Computed values

## hexagonal LaPtP(10-12) (P63/mmc, No. 194)
r2SCAN meta-GGA results
work function: 3.5 eV

## gamma-TiCu (P4/nmm), (001) surface
DFT (PBE) results
work function: 4.5 eV